We ran DFT-PBEsol on a neutral C monovacancy (site 2 of 4) in ordered Sn₀.₂₅Si₁.₂₅Ge₀.₅C (P1) (relative to the pure elements, supercell of 24 atoms) and found that its E_form is 1.51 eV.